Compound; Symmetry; Method; Isotropic shear modulus μ (Hill approximation) [GPa]; Modulus of elasticity (Hill average) [GPa]; Highest Gamma-point phonon wavenumber of the calculated cell [1/cm]; Hill-averaged Poisson ratio; v_L (polycrystal) [km/s]; S-wave velocity of the polycrystalline material [km/s]
potassium palladium telluride (K2Pd3Te4); Fmmm; PBEsol; 7.15; 19.06; 219.7; 0.333; 2.219; 1.110